DFT results

DFT (PBEsol) predicts that rhombohedral Sb has a lowest optical phonon at the zone centre (negative if imaginary) of 88.62 cm⁻¹. r2SCAN meta-GGA gives antifluorite Mg2Sn in Fm-3m a lowest optical phonon at the zone centre (negative if imaginary) of 194.6 cm⁻¹.